## Ga3PSb2 (I-4m2), (100) surface, 4.2 Å thin film
r²SCAN+D3(BJ) results
remark: doubtful: it includes the strain energy of another functional's geometry
surface energy σ: 0.60 J/m^2

## B5N2P3 (Imm2), (010) surface, 22.2 Å thin film
PBE+D3(BJ) results
remark: doubtful: it includes the strain energy of another functional's geometry
surface energy σ: 2.15 J/m^2

## BaPd2SbBi (Pmm2), (010) surface, 12.2 Å film
r²SCAN results
remark: doubtful: it includes the strain energy of another functional's geometry
surface energy σ: 0.65 J/m^2

## In2S2Se (C2), (100) surface, 9.9 Å film
PBEsol+D3(BJ) results
remark: doubtful: it includes the strain energy of another functional's geometry
surface energy σ: 0.63 J/m^2

## Ti7Hf2 (Amm2), (010) surface, 13.6 Å thin film
LDA results
surface energy σ: 2.34 J/m^2

## GaInPSb (R3m), (11-20) surface, 6.4 Å thin film
PBE+D3 results
remark: doubtful: it includes the strain energy of another functional's geometry
surface energy σ: 0.48 J/m^2

## Pd2GaSb (Pmn21), (100) surface, 3.7 Å film
GGA-PBE results
remark: doubtful: it includes the strain energy of another functional's geometry
surface energy σ: 0.86 J/m^2

## InBP2 (R3m), (11-20) surface, 5.5 Å thin film
MACE-MPA-0 (machine-learned potential) results
surface energy σ: 0.11 J/m^2

## perovskite cadmium metastannate, (001) surface, 11.0 Å thin film
MACE-MPA-0 (machine-learned potential) results
surface energy σ: 1.08 J/m^2

## YSc4N5 (I4/m), (110) surface, 5.1 Å film
GGA-PBEsol results
surface energy σ: 2.14 J/m^2

## MoTi (Cmmm), (010) surface, 11.7 Å thin film
EAM (force field) results
surface energy σ: 1.76 J/m^2

## purple plague (AuAl2), (111) surface, 6.9 Å thin film
GGA-PBEsol results
surface energy σ: 1.19 J/m^2

## Hf4NbC5 (I4/mmm), (110) surface, 9.1 Å film
PET-OMat-S (machine-learned potential) results
surface energy σ: 1.59 J/m^2

## TaNSe (P21/c), (010) surface, 5.7 Å thin film
PET-OMat-S (machine-learned potential) results
surface energy σ: 0.63 J/m^2

## rutile-type silicon dioxide, (110) surface, 5.9 Å thin film
non-SCC DFTB (tight binding) results
surface energy σ: 0.62 J/m^2
experiment: SiO2 (amorphous): mean surface energy = 0.26 J/m² (296 K, total surface energy (enthalpy), heat of solution)

## Ir3Rh (I4/mmm), (100) surface, 3.8 Å film
GGA-PBEsol results
surface energy σ: 3.19 J/m^2